- NaLiPbSnBi₆ (space group No. 156): r2SCAN+rVV10 shear modulus 14 GPa, Young's modulus (Y) 35 GPa
- CdGa₁₂P₁₂S (space group No. 146): r2SCANh (remark: without LO-TO splitting) maximum zone-center phonon frequency (no LO-TO splitting) 402 cm^-1
- intermetallic Ba₃MgAu₃(101̄) (space group No. 12): r2SCAN vacuum work function 2.6 eV
- PtSiS (space group No. 198): r2SCAN theoretical density 8.65 g/cm3, ΔE vs. competing phases 37 meV per atom